Simulation summary

C6H12AgN2O8 [P-1] (external pressure of 4 GPa) was studied in r2SCAN+D3(BJ), where its calculated VBM–CBM gap equals 0.00 eV.